{"compound": "NiAu2Sn2", "space_group": "I41/amd", "method": "DFT (r2SCAN)", "reflectance (450 nm) [%]": 56, "reflectance (550 nm) [%]": 64, "reflectance (633 nm) [%]": 70, "reflectance (650 nm) [%]": 70}